Calculated properties

DFT (PBEsol) predicts that W_{V} in VPt₄ (C2/m) (1 in 6) has a substitution energy of 0.48 eV.
HSE12s predicts that ordered Sn₀.₅Si₂Ge₁.₅C (Cm) has a density of states within about 0.4 eV of the Fermi level of 0.115 states/eV per atom.
PET-OMat-S+D3(BJ) (machine-learned potential) predicts that ZrTiSnS₆ (P1) has a volume of 21.1 Å³/atom.
r2SCAN meta-GGA predicts that Ni_{Co} in CoAl₁₁ (P3̄m1) (1 in 4) has a density of states within about 0.4 eV of the Fermi level of 0.402 states/eV per atom and a spin polarisation near the Fermi level of -6.03 %.
DFT (PBEsol) gives Ir_{Ga} in V₂GaC (P6₃/mmc) (1 in 8) a substitution energy of 0.54 eV.
DFT (PBEsol) gives Cl_{S} (site 3 of 3) in ordered ZnS₀.₆Te₀.₄ (R3m) (1 in 12) a substitution energy of 1.23 eV.
r2SCAN meta-GGA predicts that BaAg₂VSe₂S₂ (C2) has a magnetic moment of 0.13 μB/atom.
r²SCAN+D3(BJ)-ATM predicts that the (100) surface plane of tetragonal double perovskite barium yttrium tantalate (11.8 Å film) has a surface energy of 1.39 J/m2.
MACE-MPA-0+D3(BJ) (machine-learned potential) gives CsLiCu2Br4 (I222) a shear modulus (Hill average) of 3.97 GPa, a Young's modulus (Hill average) of 10.70 GPa, a Poisson's ratio (Hill average) of 0.347, a longitudinal speed of sound in a polycrystal of 2.087 km/s, a transverse speed of sound in a polycrystal of 1.011 km/s and an elastic Debye temperature of 107.3 K.
r²SCAN-L predicts that P_{N} (site 7 of 7) in V₂W₆CN₇ (P3m1) (14.3% P) has a density of states within about 0.4 eV of the Fermi level of 0.453 states/eV per atom.
DFT (PBEsol) predicts that Pb5SSe2Te2 (Immm) has a formation energy of -0.45 eV/atom.
DFT (PBEsol) predicts that the (001) surface plane of WNiSi (Pnma) (10.4 Å film) has a density of states within about 0.2 eV of the Fermi level of 0.602 states/eV per atom.